MACE-MPA-0 (machine-learned potential) predicts that La₂ScInO₆ (P4/mmm, no. 123) has a bulk modulus of 156 GPa.
MACE-MPA-0 (machine-learned potential) predicts that CuInW₂O₈ (P2, no. 3) has a bulk modulus of 113 GPa.